First-principles data

Q: What does r2SCAN on r2SCAN+rVV10 geometries give for reacted NF3 (split into N (on Mo) and 3 × F (on Mo)) on Mo(110) with half a monolayer of O adsorbed at three-fold hollows in a (2×1) pattern (coverage 0.89 × 10¹⁴ cm⁻²) (remark: other products may be lower)?
A: The adsorbate-modified work function is 5.81 eV.

Q: What does r2SCAN on r2SCAN+rVV10 geometries give for intact adsorbed WF6 on bare RuAl(110) surface (coverage 1.00 × 10¹⁴ cm⁻²) (remark: partly dissociated, with a bond stretched by over 18%; at best metastable, as a reacted form is lower)?
A: The adsorbate-modified work function is 5.66 eV.

Task: estimate the r2SCAN on r2SCAN+rVV10 geometries result for intact adsorbed C2F4 on clean Cu(111) (coverage 1.14 × 10¹⁴ cm⁻²).
Answer: adsorbate-modified work function 5.62 eV

Task: estimate the r2SCAN on r2SCAN+rVV10 geometries result for reacted MoO2Cl2 (split into ClMoO2 (on O and Ru) and Cl (on Ru)) on O(2×2)/Ru(0001) surface with hcp-site O at 1/4 ML coverage (coverage 0.99 × 10¹⁴ cm⁻²) (remark: other products may be lower).
Answer: adsorbate-modified work function 5.52 eV